1. rhombohedral UScBa3S6 (space group R-3c): r2SCAN+rVV10 energy separation between the spin-up and spin-down valence band maxima 2.12 eV, opposite-spin conduction band edge above the CBM 0.37 eV
2. tetragonal Sc4CO2N (space group I4/mmm): r2SCAN meta-GGA E_f -2.45 eV/atom